First-principles data

crystal; case; theory; remark; energy barrier with respect to the adsorbed state [eV]; apparent activation energy relative to the separated reactants [eV]
aminated (001) surface of monoclinic HfO2 with bridging NH2 and OH densities of 3.8 and 3.8 nm⁻², respectively; reaction Mo(CO)6 → MoC6O6* (in which its C bonds to the surface's O), surface cell area 1.06 nm²; HSE06-D3(BJ)//r2SCAN+rVV10; "r2SCAN+rVV10 missed its lab check on barriers; the slab has a lower form"; 0.66; -0.10